Simulation summary

| crystal | system | theory | remark | core-level In 3d binding-energy shift (relative to its element's mean in the defect-free film) [eV] |
|---|---|---|---|---|
| amorphous InGaZnO4 | In atom (with a share of the trapped electrons; neighbours O at 2.12, 2.13, 2.21 and 2.27 Å; nearest metal In at 2.83 Å; 1.78 Å from the defect) at an O vacancy holding one H (charge -1; as H on metal; the missing O was bonded to 3 In and 1 Ga; nearest metals In at 1.6 Å, In at 1.8 Å, In at 2.2 Å, Zn at 3.5 Å and Ga at 3.6 Å) | HSE06 ΔSCF on r2SCAN geometries | not checked against measurements; a learned potential made the glass; metals trap two of the electrons, and in HSE06 such forms are almost never as stable as charge +1; without the cell's charged background, about 0.2 eV higher per unit of positive charge | -0.13 |